Calculated properties

ZrCuSn (Pnma), (010) face, slab thickness = 6.5 Å / r2SCAN meta-GGA / density of states within about 0.2 eV of the Fermi energy: 0.709 states/eV per atom